We ran mBEEF on A15 Cr3Ge (-1% uniaxial strain along [111]) and found that its density of states N(E) averaged over approximately E_F ± 0.2 eV is 0.697 states/eV per atom, its elastic strain energy is 1.280 meV/atom and its longitudinal stress in uniaxial tension (+) or compression (−) is -3.433 GPa. We ran HSE06 on Cd3SnS2Se2 (space group Pmm2, #25) (on the lattice of Pb3SnS2Se2) and found that its density of states N(E) averaged over approximately E_F ± 0.2 eV is 0.029 states/eV per atom. We ran mBEEF on Ir2CuAl (space group P4/mmm, #123) and found that its density of states N(E) averaged over approximately E_F ± 0.2 eV is 0.886 states/eV per atom and its ⟨v_F⟩ is 3.234 10⁵ m/s. When Au2In2Sb (space group P3m1, #156) (at 2 GPa) is calculated with r2SCAN, the density of states N(E) averaged over approximately E_F ± 0.2 eV is 0.369 states/eV per atom. When MoAlO2 (space group R-3m, #166) (at 12 GPa) is calculated with rSCAN, the density of states N(E) averaged over approximately E_F ± 0.2 eV is 0.237 states/eV per atom and the ⟨v_F⟩ is 6.965 10⁵ m/s. When HgSbAs (space group P3m1, #156) is calculated with r2SCAN+D3(BJ), the density of states N(E) averaged over approximately E_F ± 0.2 eV is 0.276 states/eV per atom and the relative energy vs. the R3m polymorph is -10.79 meV/atom. When VMn2Ge (space group P4/mmm, #123) (-1.2% biaxial strain in the (100) plane) is calculated with OFR2, the density of states N(E) averaged over approximately E_F ± 0.2 eV is 0.510 states/eV per atom, the ⟨v_F⟩ is 2.620 10⁵ m/s, the spin polarization near the Fermi level is -90.89 %, the largest atomic spin magnetic moment is 0.788 Bohr magnetons, the elastic strain energy is 5.517 meV/atom and the average in-plane normal stress (+ tensile, − compressive) is -5.684 GPa. We ran rev-vdW-DF2 on Ti4N3 (space group I4/mmm, #139) and found that its density of states N(E) averaged over approximately E_F ± 0.2 eV is 0.555 states/eV per atom.